Computed values

With transition-state theory on r²SCAN+rVV10, we obtain for the reaction Ge-Se + HBr → Ge-Br + H-Se of one molecule with one Ge-Se bond in GeSe₂ with an amorphous structure (at one 2.51 Å bond picked as typical, with the attacked Ge bonded to 3 Se and 1 Ge, and the leaving Se to 3 Ge at angles of 105° and 111° to the bond) (remark: not checked against measurements; a learned potential made the glass; may be several orders of magnitude too high; the highest of 2 saddles; a higher saddle may lie on the way; no tunnelling or back reaction) a lg k at 25 °C (rate constant k in s⁻¹, reactant molecule already beside the bond) of -9.3 and a lg r at 25 °C (reaction frequency r per bond in s⁻¹, gas uptake equilibrated at 1 bar) of -9.4.
Calculations on the reaction Si-O + NH3 → Si-NH2 + H-O of one molecule with one Si-O bond in SiO₂ (amorphous, low density) (one representative site, d(Si–O) = 1.63 Å, ∠Si–O–Si = 136°, attacked Si bound to 4 O, leaving O to 2 Si) with transition-state theory on r²SCAN+rVV10 (remark: not checked against measurements; the glass is a bond-switching model; may be several orders of magnitude too high; no tunnelling or back reaction) yield a lg k at 25 °C (rate constant k in s⁻¹, reactant molecule already beside the bond) of -15.1 and a lg r at 25 °C (reaction frequency r per bond in s⁻¹, gas uptake equilibrated at 1 bar) of -24.1.
With BEEF-vdW + harmonic transition-state theory on rescaled rev-vdW-DF2 geometries and vibrations, we obtain for outward C diffusion at ZrSi₂(021) (Si-terminated) (axes c < a < b, 1.6 C atoms/nm², from the most stable site within 2.58 Å below the surface to the most stable surface site) (remark: not checked against measurements; a host atom moved far off its site) a base-10 logarithm of the rate constant in s⁻¹ at 200 °C of 2.1, a base-10 logarithm of the rate constant in s⁻¹ at 300 °C of 4.0 and a base-10 logarithm of the rate constant in s⁻¹ at 400 °C of 5.3.
With transition-state theory on r²SCAN+rVV10, we obtain for the reaction Hf-N + H2 → Hf-H + H-N of one molecule with one Hf-N bond in Hf₂Si₂O₅N₂ with an amorphous structure (for cleavage of one typical Hf–N bond of length 2.22 Å, Hf center bound to 3 O and 4 N, departing N bound to 4 Hf, angles at N of 94°, 112° and 113° to the bond) (remark: not checked against measurements; a learned potential made the glass; other bonds change too; the search is unsure in glasses with a metal; the attacked bond doesn't fully break; no tunnelling or back reaction) a lg k at 400 °C (rate constant k in s⁻¹, reactant molecule already beside the bond) of -3.7 and a lg k at 900 °C (rate constant k in s⁻¹, reactant molecule already beside the bond) of 2.6.
With BEEF-vdW + harmonic transition-state theory on rescaled rev-vdW-DF2 geometries and vibrations, we obtain for O migration toward the interior of rhodium at its stepped (211) surface (adsorbed oxygen at 5.6 atoms per nm² (4 per cell), only the most loosely bound atom below the surface, moving from its most favorable site at most 2.15 Å deep to the most favorable one between 2.15 and 4.3 Å deep) (remark: not checked against measurements) a base-10 logarithm of the rate constant in s⁻¹ at 200 °C of -5.4, a base-10 logarithm of the rate constant in s⁻¹ at 300 °C of -2.1 and a base-10 logarithm of the rate constant in s⁻¹ at 400 °C of 0.1.
With transition-state theory on r²SCAN+rVV10, we obtain for the reaction Si-C + HBr → Si-Br + H-C of one molecule with one Si-C bond in hydrogenated amorphous silicon carbide (a-SiC:H, 42 at.% H, Si₄₀C₄₄H₆₀ cell) (one representative site: d(Si–C) = 1.88 Å, attacked Si neighbors 4 C, leaving C neighbors 2 H + 2 Si, ∠Si–C–X = 107°, 108°, 111° from this bond) (remark: not checked against measurements; the glass is a bond-switching model; may be several orders of magnitude too high; a higher saddle may lie on the way; no tunnelling or back reaction) a lg k at 25 °C (rate constant k in s⁻¹, reactant molecule already beside the bond) of -28.4 and a lg r at 25 °C (reaction frequency r per bond in s⁻¹, gas uptake equilibrated at 1 bar) of -31.5.
With rev-vdW-DF2 + harmonic transition-state theory, we obtain for outward hopping of atomic O at the Ru(0001) facet (weakest-bound of 6 O adatoms per supercell (10.5 atoms/nm²), from its preferred site 2.15 to 4.3 Å below the surface to its preferred subsurface site in the top 2.15 Å, others still adsorbed) (remark: not checked against measurements) a base-10 logarithm of the rate constant in s⁻¹ at 200 °C of -0.3, a base-10 logarithm of the rate constant in s⁻¹ at 300 °C of 2.1 and a base-10 logarithm of the rate constant in s⁻¹ at 400 °C of 3.8.
Calculations on the reaction Ga-O + NH3 → Ga-NH2 + H-O of one molecule with one Ga-O bond in amorphous InGaZnO4 (at one 1.85 Å bond picked for a low product, with the attacked Ga bonded to 5 O, and the leaving O to 1 Ga and 2 In at angles of 97° and 150° to the bond) with transition-state theory on r²SCAN+rVV10 (remark: not checked against measurements; a learned potential made the glass; other bonds change too; the search is unsure in glasses with a metal; includes the molecule's move from another atom, where it may react more easily; the attacked bond doesn't fully break; no tunnelling or back reaction) yield a lg k at 400 °C (rate constant k in s⁻¹, reactant molecule already beside the bond) of 2.7 and a lg k at 900 °C (rate constant k in s⁻¹, reactant molecule already beside the bond) of 7.2.
With RPBE + harmonic transition-state theory on rescaled rev-vdW-DF2 geometries and vibrations, we obtain for outward B diffusion at NiAl(100) (Al-terminated) (1.5 B atoms/nm², from the lowest-energy site at a depth of 2.15–4.3 Å to the lowest-energy site within 2.15 Å below the surface) (remark: not checked against measurements; run without spin, though it may be magnetic; a lower route may have been missed) a base-10 logarithm of the rate constant in s⁻¹ at 200 °C of 10.6, a base-10 logarithm of the rate constant in s⁻¹ at 300 °C of 11.0 and a base-10 logarithm of the rate constant in s⁻¹ at 400 °C of 11.3.
With RPBE + harmonic transition-state theory on rescaled rev-vdW-DF2 geometries and vibrations, we obtain for outward hopping of atomic O at the Pd(111) facet (O adlayer at 5.0 at./nm² (3 at./cell), only the most weakly held atom starting below the surface, from its energetically preferred site within a depth of 2.15 Å to its preferred surface site) (remark: not checked against measurements) a base-10 logarithm of the rate constant in s⁻¹ at 200 °C of 12.3, a base-10 logarithm of the rate constant in s⁻¹ at 300 °C of 12.4 and a base-10 logarithm of the rate constant in s⁻¹ at 400 °C of 12.5.
With r²SCAN+rVV10 + harmonic transition-state theory on rescaled rev-vdW-DF2 geometries and vibrations, we obtain for outward diffusion of N at the ferromagnetic Ni(111) surface (weakest-bound of 2 N adatoms per supercell (4.2 atoms/nm²), from its preferred site 2.15 to 4.3 Å below the surface to its preferred subsurface site in the top 2.15 Å, others still adsorbed) (remark: not checked against measurements) a base-10 logarithm of the rate constant in s⁻¹ at 200 °C of -6.1, a base-10 logarithm of the rate constant in s⁻¹ at 300 °C of -2.8 and a base-10 logarithm of the rate constant in s⁻¹ at 400 °C of -0.4.
With r²SCAN+rVV10 + harmonic transition-state theory on rescaled rev-vdW-DF2 geometries and vibrations, we obtain for outward diffusion of P at the Nb(110) surface (1.6 P atoms/nm², from its most stable site 2.15 to 4.3 Å deep to that on the surface) (remark: not checked against measurements) a base-10 logarithm of the rate constant in s⁻¹ at 200 °C of -3.3, a base-10 logarithm of the rate constant in s⁻¹ at 300 °C of -0.4 and a base-10 logarithm of the rate constant in s⁻¹ at 400 °C of 1.6.
With r²SCAN+rVV10 + harmonic transition-state theory on rescaled rev-vdW-DF2 geometries and vibrations, we obtain for H diffusion from a deeper to a shallower site at Si/Ti-terminated TiSi(210) (axes b < c < a, the most weakly bound atom of an adsorbed layer of 10.3 H atoms/nm² (10 per cell), with the others left on the surface, from its most stable site up to 2.15 Å deep to that on the surface, no tunneling) (remark: not checked against measurements; the saddle leads to a state with another adatom moved) a base-10 logarithm of the rate constant in s⁻¹ at 200 °C of 6.0, a base-10 logarithm of the rate constant in s⁻¹ at 300 °C of 7.2 and a base-10 logarithm of the rate constant in s⁻¹ at 400 °C of 8.1.
With BEEF-vdW + harmonic transition-state theory on rescaled rev-vdW-DF2 geometries and vibrations, we obtain for hydrogen in-diffusion at the ferromagnetic cobalt(0001) surface (at 14.7 H nm⁻² (7 in the cell), for the most weakly bound atom with the others left on the surface: lowest-energy site within 2.15 Å → lowest-energy site 2.15 to 4.3 Å deep, tunneling ignored) (remark: not checked against measurements) a base-10 logarithm of the rate constant in s⁻¹ at 200 °C of 6.7, a base-10 logarithm of the rate constant in s⁻¹ at 300 °C of 7.8 and a base-10 logarithm of the rate constant in s⁻¹ at 400 °C of 8.6.
Calculations on the reaction Si-C + CH3OH → Si-OCH3 + H-C of one molecule with one Si-C bond in amorphous SiOCN with 11% H (modelled as Si40O40N18C10H14) (at one 1.91 Å bond picked for a low transition state, with the attacked Si bonded to 1 O and 3 C, and the leaving C to 4 Si at angles of 106°, 107° and 122° to the bond) with transition-state theory on r²SCAN+rVV10 (remark: not checked against measurements; the glass is a bond-switching model; may be several orders of magnitude too high; no tunnelling or back reaction) yield a lg k at 25 °C (rate constant k in s⁻¹, reactant molecule already beside the bond) of -15.4 and a lg r at 25 °C (reaction frequency r per bond in s⁻¹, gas uptake equilibrated at 1 bar) of -15.5.